Simulation summary

PbGeSi16C2 (Cm) / PBEsol / mean Pb–neighbor distance (4 nearest neighbors): 2.573 Å
ordered Rb0.5K0.5C (010) (#62), 14.3 Å film / r2SCAN / E_vac − E_CBM: 0.47 eV
Pd7InBi2Te2 (#139), neutral antisite indium on the tellurium sublattice (InTe), 24-atom cell, from the pure elements / LDA (remark: doubtful: it includes the strain energy of another functional's geometry) / formation enthalpy: 0.04 eV
Fe3Co2Ni5 (#10) / r2SCAN / density of electronic states g(E) within roughly 0.4 eV on either side of the Fermi level: 0.635 states/eV per atom / degree of spin polarisation around EF: -57.75 % / maximum spin magnetic moment on a single atom: 2.888 Bohr magnetons
Rb2AsOF5 (#107) / r2SCAN / elastic tensor component C44: 9.05 GPa / νH: 0.323 / longitudinal sound speed in the polycrystalline material: 2.929 km/s / transverse sound velocity vt of the polycrystalline aggregate: 1.497 km/s / θD from the mean sound velocity: 193.0 K
La4CuZn (P4/mmm), neutral La-on-Zn antisite, 24-atom cell, from the pure elements / r2SCAN+SOC (remark: doubtful: it includes the strain energy of another functional's geometry) / formation enthalpy: 1.35 eV
AgSbS2 (P4mm) / rMS-RPBEl / formation enthalpy: -0.02 eV/atom [experiment: AgSbS2 (phase not stated): formation enthalpy -103 kJ/mol, or -0.267 eV/atom (298 K, EMF)]
Co2ZnSi (110) (#123), 7.6 Å film / PBEsol / E_vac − EF: 4.88 eV
Cu2SnCl6 (#146), silver substitutional on copper (AgCu) (site 2 of 2), 1 in 8 / HSE06+D3(BJ) (remark: doubtful) / calculated largest gap near EF: 2.260 eV
ordered Ge0.5Si0.5O2 (#65), phosphorus substitutional on oxygen (PO) (next to 2 Ge and 1 Si), 1 in 32 / PBEsol / energy of substitution: 8.32 eV
In2AlAs3 (010) (#44), 12.6 Å film / r2SCAN / mean nearest-neighbour distance: 2.521 Å / distance between the top and bottom atomic planes of the slab: 10.84 Å / minimum nearest-neighbour distance: 2.459 Å
LiCa4B3N6 (Im-3m), Sb substituting for Ca, 25% Sb / LDA / calculated largest gap near EF: 1.832 eV / calculated highest occupied to lowest unoccupied eigenvalue gap: 0.000 eV
CsRbI2Cl12 (#166) / HSE06 / onset of the high-absorption region (α ≥ 10/μm): 3.088 eV / 589 nm reflectivity: 13.95 % / RI at 589 nm: 2.192 / extinction coefficient at 589 nm: 0.000 / RI at 193 nm: 0.880 / extinction coefficient at 193 nm: 1.810
HfNi2Si2 (#139) / BEEF-vdW / density of electronic states g(E) within roughly 0.4 eV on either side of the Fermi level: 0.560 states/eV per atom
In2Al3GaN6 (#6) / PET-MAD-S 1.6+D3(BJ) (machine-learned potential) / bulk modulus: 182 GPa
βII-Li2FeSiO4 / optB88-vdW / maximum spin magnetic moment on a single atom: 3.484 Bohr magnetons